Computed values

tetragonal yttrium dicarbide, isolated Ga impurity | DFT-r2SCAN (remark: it replaces C) | heat of solution at saturation: 2.83 eV | change of volume: 8.4 Å³ per solute atom | strongest binding with a neighbouring vacancy: 1.71 eV